First-principles data

## Nb1 S1 [P$\bar{6}$m2, hexagonal]
TASK results
remark: not checked against measurements
product ρλ of resistivity and mean free path (constant mean free path, along a): 9.74 ×10⁻¹⁶ Ω m²
product ρλ of resistivity and mean free path (constant mean free path, along c): 6.37 ×10⁻¹⁶ Ω m²
product ρλ of resistivity and mean free path (constant mean free path, averaged over directions): 8.28 ×10⁻¹⁶ Ω m²